DFT results

## CsScUS5 in Cmcm
r2SCAN+rVV10 results
electron mass (along a): 6.3 m_e
electron mass (along c): 17 m_e

## Ga16Pt9Ba2 in Immm
r2SCAN results
resistivity times mean free path along worst axis: 37.9 ×10⁻¹⁶ Ω m²

## HoTlGeCl6 in P312
r2SCAN+rVV10 results
formation energy: -1.77 eV per atom

## vanadium antimonate in I41md
r2SCAN shifted to the HSE06 gap results
calculated onset above band gap: 0.62 eV
onset of direct absorption at 10 per μm: 2.39 eV
direct absorption at 589 nm: 0.00 per μm
efficiency of an ideal solar cell 0.5 μm thick by direct absorption: 11.0 %

## C7H3ClN4 in P21/c
r2SCAN+rVV10 results
electrons per atom (filled shells, C 2p): 2.4
band centre from the valence band top (filled shells, C 2p): -5.71 eV
electrons per atom (filled shells, H 1s): 0.5
band centre from the valence band top (filled shells, H 1s): -7.00 eV
electrons per atom (filled shells, N 2p): 3.3
band centre from the valence band top (filled shells, N 2p): -4.29 eV

## PuCd2Ag3O6 in C2/m
r2SCAN+U results
mean Bader charge (Ag): 0.53 e
mean Bader charge (Cd): 1.33 e
mean Bader charge (Pu): 2.60 e
mean Bader charge (O): -1.14 e

## columbite-type magnesium metavanadate
r2SCAN results
r2SCAN gap without the coupling: 2.48 eV

## La2TeF4 in R-3m
r2SCAN with spin–orbit coupling results
valence spin splitting: 0.00 meV
valence spin splitting coefficient α: 0.00 eV Å
conduction spin splitting: 0.00 meV
conduction spin splitting coefficient α: 0.00 eV Å